First-principles data

1. Ba2CdSe3 (space group Pnma): r2SCAN+rVV10, averaged at 300 K mean hole mass 1.18 mₑ
2. Ag2CdSiSe2S2 (space group Pc, no. 7): r2SCAN meta-GGA net magnetic moment 0.00 μB/atom
3. LiSn2VO6 (space group P21/c, no. 14): r2SCAN+U formation energy -2.02 eV/atom
4. Sr3(AsO4)2 (space group R-3m): r2SCAN meta-GGA volume 13.9 Å³/atom